Computed values

According to DFT (r2SCAN), hexagonal Co2Ge (space group P63/mmc) (at 8 GPa) has a mean atomic volume of 10.8 Å^3/atom.
According to DFT (PBEsol), W<sub>2</sub>Mn<sub>3</sub>Si (space group P6<sub>3</sub>/mmc, No. 194) (spins ferromagnetic) has a mean atomic volume of 12.4 Å^3/atom.